DFT results

Crystal & Case & Theory & Remark & Hf Bader charge (ground state) [e] & Hf Bader charge (core-hole state, incl. hole charge) [e] \\
\hline
clean m-HfO$_2$(001) & surface Hf atom (bonded to 5 O, and to O of the adsorbate; 0.8 Å below the adsorbate-free surface's top heavy atom) beside intact adsorbed N2O, adsorbate coverage of 0.95 per nm² & r2SCAN on r2SCAN+rVV10 geometries & the surface is metastable, as it has a lower form & 2.63 & 2.77 \\